DFT results

r2SCAN gives VPtGa [I4mm] a calculated bandgap energy of 0.00 eV.
PET-OMat-S (machine-learned potential) predicts that RuPt8 [I4/mmm] has a mean atomic volume of 15.4 Å^3/atom.
PET-OMat-S+D3(BJ) (machine-learned potential) predicts that a substitutional bismuth impurity at the sulfur site (site 2 of 3) in Mg2Cd3S3Te2 [Cm] (1 in 9) has a ΔE_sub of 2.61 eV.
PBEsol predicts that W2RuIr [C2/m] has a mean density of states in a window of roughly ±0.4 eV centred on EF of 0.859 states/eV per atom and a mixing energy relative to WIr and WRu in the Pmma structure of -9.245 meV per atom.
PBEsol predicts that the (101) facet of Y5CuGa4 [P4/mmm] (10.2 Å film) has a mean density of states in a window of roughly ±0.2 eV centred on EF of 0.805 states/eV per atom.
MACE-MPA-0 (machine-learned potential) predicts that a substitutional niobium impurity at the aluminum site in RuAl2 [I4/mmm] (1 in 18) has a ΔE_sub of 1.30 eV.
v2-sregTM gives PdNb2Se6 [C2/m] a mean density of states in a window of roughly ±0.4 eV centred on EF of 0.213 states/eV per atom.
PBEsol gives Zr4Rh4SbAs3 [P-43m] an electron effective mass m* of 0.32 m_0.